crystal, symmetry, method, remark, result
SnGe, "R-3m, no. 166", SCAN, -, density of states within about 0.4 eV of the Fermi energy 0.175 states/eV per atom
HfZrTa2S8, "P2/m, no. 10", r2SCAN+rVV10, -, density of states within about 0.4 eV of the Fermi energy 0.335 states/eV per atom
TiCoPtAl, Pmmm, r²SCAN, "doubtful: the average over energy may be far from the value at the Fermi level itself, and can even change the other way", density of states within about 0.4 eV of the Fermi energy 0.878 states/eV per atom
RuCoNi, P3m1, LDA, -, density of states within about 0.4 eV of the Fermi energy 1.541 states/eV per atom; electron spin polarization in an energy window around E_F -17.44 %; maximum site-projected spin moment 1.356 μ_B